Calculated properties

crystal, symmetry, case, theory, remark, formation energy [eV]
CaPdGa2Ge, No. 107, "neutral interstitial boron, 25-atom cell, from the pure elements", r2SCAN+rVV10, -, 2.27
MgCdZn2O4, No. 65, "neutral cadmium vacancy, 32-atom cell, from the pure elements", DFT-r2SCAN, -, 4.38
Hf3ZrS5Te3, No. 6, "neutral sulfur vacancy (site 1 of 5), 24-atom cell, from the pure elements", HSE06+D3(BJ), doubtful: it includes the strain energy of another functional's geometry, 4.93
Hf2MoPt, No. 123, "neutral platinum vacancy, 32-atom cell, from the pure elements", vdW-DF2, doubtful: it includes the strain energy of another functional's geometry, 2.43
Cd4Hg2SSe5, No. 146, "neutral cadmium vacancy (site 1 of 2), 24-atom cell, from the pure elements", BEEF-vdW, doubtful: it includes the strain energy of another functional's geometry, 2.86
PtVMoSe6, -, "neutral Mo-on-Se antisite (next to 2 Mo and 1 Pt) in a sheet, 27-atom cell, from the pure elements", DFT-HSE06, doubtful: it includes the strain energy of another functional's geometry, 3.61
HfNb2WN2, No. 99, "neutral tungsten on the hafnium site, 24-atom cell, from the pure elements", mBEEF, doubtful: it includes the strain energy of another functional's geometry, 2.35
TaPd9Zn2, No. 123, "neutral palladium vacancy (site 1 of 4), 48-atom cell, from the pure elements", SevenNet-0 (machine-learned potential), -, 1.50
SrSnO3, No. 11, "neutral interstitial hydrogen, 30-atom cell, from the pure elements", DFT-r2SCAN, -, 0.66
Cu2HfSSe2, P-1, "neutral S vacancy, 24-atom cell, from the pure elements", DFT-r2SCAN, -, 4.14
In4GaAlSb6, P3m1, "neutral Sb vacancy (site 4 of 6), 36-atom cell, from the pure elements", DFT-r2SCAN, doubtful, 2.86
Cd2ZnSSe2, No. 6, "neutral zinc self-interstitial, 48-atom cell, from the pure elements", PBEsol+D3(BJ), doubtful: it includes the strain energy of another functional's geometry, 1.74
LiSn2BiSe4, P2/m, "neutral Bi-on-Sn antisite (site 1 of 2), 32-atom cell, from the pure elements", r2SCAN+SOC, doubtful: it includes the strain energy of another functional's geometry, 0.41
MgMoF5, No. 15, "neutral fluorine vacancy (site 1 of 3), 28-atom cell, from the pure elements", DFT-PBEsol, not the ground state; doubtful: the cell isn't fully relaxed, 4.68
MgSc2Hf, No. 123, "neutral magnesium on the scandium site, 48-atom cell, from the pure elements", DFT-HSE06, doubtful: it includes the strain energy of another functional's geometry, 0.00
MgRh2PtB, P4/mmm, "neutral Rh-on-Mg antisite, 30-atom cell, from the pure elements", SOGGA11, doubtful: it includes the strain energy of another functional's geometry, 3.22